{"formula": "TmTcF7", "sg": "P21, No. 4", "xc": "DFT (r2SCAN)", "ΔHf [eV atom⁻¹]": -3.39}
{"formula": "SrAg3In2", "sg": "P63/mmc, No. 194", "xc": "DFT (r2SCAN)", "ΔHf [eV atom⁻¹]": -0.25}
{"formula": "YMg7", "sg": "Fm-3m, No. 225", "xc": "DFT (r2SCAN)", "ΔHf [eV atom⁻¹]": 0.03}
{"formula": "MgInSn2Se5", "sg": "Cmc21, No. 36", "xc": "r2SCAN+rVV10", "ΔHf [eV atom⁻¹]": -0.65}
{"formula": "Cu3ZnGe", "sg": "P-1", "xc": "DFT (r2SCAN)", "ΔHf [eV atom⁻¹]": 0.02}
{"formula": "C14H8Br2S2", "sg": "C2/c", "xc": "r2SCAN+rVV10", "ΔHf [eV atom⁻¹]": 0.06}
{"formula": "NaBa3US6", "sg": "R-3c, No. 167", "xc": "r2SCAN+rVV10", "ΔHf [eV atom⁻¹]": -2.15}
{"formula": "BaAgSbSe3", "sg": "P21/m, No. 11", "xc": "r2SCAN+rVV10", "ΔHf [eV atom⁻¹]": -0.95}
{"formula": "Rb6Au2I3Cl", "sg": "C2/m, No. 12", "xc": "r2SCAN+rVV10", "ΔHf [eV atom⁻¹]": -1.27}
{"formula": "AcCrO3", "sg": "Pm-3m, No. 221", "xc": "r2SCAN+U", "ΔHf [eV atom⁻¹]": -3.20}
{"formula": "YAlSn", "sg": "Cmcm", "xc": "DFT (r2SCAN)", "ΔHf [eV atom⁻¹]": -0.56}
{"formula": "HfPt4Zn2Ga", "sg": "P4/mmm, No. 123", "xc": "DFT (r2SCAN)", "ΔHf [eV atom⁻¹]": -0.76}